Simulation summary

[DFT (PBEsol)] Ag3CoNi2Sn6 in #6: density of states within about 0.4 eV of the Fermi level = 0.525 states/eV per atom
[MGGAC] HfTiSe2Te2 in P3m1 (remark: doubtful: the average over energy may be far from the value at the Fermi level itself, and can even change the other way): density of states within about 0.4 eV of the Fermi level = 0.326 states/eV per atom
[DFT (PBEsol)] Cd2MgY2Zn2 in #2: density of states within about 0.4 eV of the Fermi level = 0.590 states/eV per atom
[HLE17] copper(II) chromate in #63 (remark: doubtful: this method may have relaxed the cell to another structure than the given one): density of states within about 0.4 eV of the Fermi level = 0.296 states/eV per atom
[DFT (PBEsol)] Hf3NbO8 in #65, +4.5% uniaxial strain parallel to [010]: density of states within about 0.4 eV of the Fermi level = 0.393 states/eV per atom, energy relative to the unstrained cell = 28.85 meV/atom, uniaxial stress, positive in tension = 19.92 GPa
[DFT (PBEsol)] AuSbAs in P213, at 2 GPa: density of states within about 0.4 eV of the Fermi level = 0.386 states/eV per atom
[TM] ordered Sn0.5625Si0.4375 in #156, under 6 GPa (remark: doubtful: the cell isn't fully relaxed): density of states within about 0.4 eV of the Fermi level = 0.173 states/eV per atom
[DFT-LDA] In2Al6N5As3 in P3m1: density of states within about 0.4 eV of the Fermi level = 0.156 states/eV per atom
[r2SCAN meta-GGA] Mg6Pt5Rh in #65, -4.5% uniaxial strain parallel to [010]: density of states within about 0.4 eV of the Fermi level = 0.256 states/eV per atom, energy relative to the unstrained cell = 7.968 meV/atom, uniaxial stress, positive in tension = -3.511 GPa
[HSE06 hybrid DFT] Al6Cu5 in #71, at the lattice parameters of Pt5Al6: density of states within about 0.4 eV of the Fermi level = 0.253 states/eV per atom
[r2SCAN meta-GGA] Ag2NiGeSe4 in I-4, spins ferromagnetic: density of states within about 0.4 eV of the Fermi level = 0.458 states/eV per atom, spin polarisation near the Fermi level = -46.42 %, largest spin moment on one atom = 1.023 μB
[r2SCAN meta-GGA] ZrCo6Ge4Si2 in P-6m2, +2% biaxial strain in the (0001) plane: density of states within about 0.4 eV of the Fermi level = 0.573 states/eV per atom, energy relative to the unstrained cell = 10.35 meV/atom, mean in-plane stress, positive in tension = 6.511 GPa
[DFT-LDA] AlB4Ti in #191, +3% (11-20) biaxial strain: density of states within about 0.4 eV of the Fermi level = 0.219 states/eV per atom
[TASK] LaB6 in Pm-3m: density of states within about 0.4 eV of the Fermi level = 0.120 states/eV per atom
[rev-vdW-DF2] Pd2TeSe3 in Pc: density of states within about 0.4 eV of the Fermi level = 0.583 states/eV per atom
[mBEEF] ordered Sc2Te0.25S0.75 in #107: density of states within about 0.4 eV of the Fermi level = 0.698 states/eV per atom
[r2SCAN meta-GGA] LiZrPdTl in P-43m: density of states within about 0.4 eV of the Fermi level = 0.308 states/eV per atom
[DFT (PBEsol)] Co9Cu5 in #38, +1.2% (001) biaxial strain: density of states within about 0.4 eV of the Fermi level = 0.976 states/eV per atom, spin polarisation near the Fermi level = -62.46 %, largest spin moment on one atom = 1.595 μB, mean in-plane stress, positive in tension = 4.231 GPa
[r2SCAN meta-GGA] Ag4CoCu3 in #6: density of states within about 0.4 eV of the Fermi level = 0.332 states/eV per atom, largest spin moment on one atom = 1.898 μB
[r2SCAN meta-GGA] Bi2SbZr3 in #63, -4.5% uniaxial strain parallel to [010]: density of states within about 0.4 eV of the Fermi level = 0.601 states/eV per atom, energy relative to the unstrained cell = 29.71 meV/atom, uniaxial stress, positive in tension = -8.887 GPa
[rev-vdW-DF2] arsenic dioxide in #53: density of states within about 0.4 eV of the Fermi level = 0.042 states/eV per atom
[r2SCAN meta-GGA] CSn13 in #119, under 2 GPa: density of states within about 0.4 eV of the Fermi level = 0.174 states/eV per atom
[DFT (PBEsol)] Fe4MnNi4Pt3 in #47: density of states within about 0.4 eV of the Fermi level = 0.949 states/eV per atom, spin polarisation near the Fermi level = -29.76 %, shear modulus (Hill average) = 97.81 GPa, Young's modulus (Hill average) = 252.9 GPa, largest spin moment on one atom = 3.135 μB, Poisson's ratio (Hill average) = 0.293
[OFR2] IrRu2Ti3 in #139, 67% unlike-species pairs, I4/mmm ordering: density of states within about 0.4 eV of the Fermi level = 0.940 states/eV per atom